Crystal, Space group, Theory, Formation energy [eV/atom], measured
Hg2SiSe4, Pc, r2SCAN+rVV10, -0.37, -
Rb2MgH4, I4/mmm, HSE, -0.26, -
VWO4, Pc, r2SCAN+U+rVV10, -2.32, -
Mg2CuIn, P4/mmm, GGA-PBEsol, -0.08, -
TeS2O8, P-1, r2SCAN+rVV10, -1.23, -
YIr(BO3)2, R-3, r²SCAN, -2.45, -
LiAg3, I4/mmm, r²SCAN, -0.12, -
La3Cu3Sb4, I-43d, r²SCAN, -0.95, -
MgAl2P2S, P63mc, HSE, -0.98, -
Ca4SbBr5, C2/m, r2SCAN+rVV10, -2.03, -
Sb2O3, Fd-3m, r²SCAN, -1.41, "formation enthalpy = -1409.2 kJ/mol for Sb4O6 (cubic, 298 K)"
AlGeTe, R-3m, r2SCAN+rVV10, -0.33, -
ZrTiNb2O6N2, P-1, r²SCAN, -2.73, -
AuAlTe2, I-42d, r²SCAN, -0.35, -
Be5Al3B4, P-43m, r²SCAN, -0.05, -
HfZr5N6, C2/m, r²SCAN, -1.94, -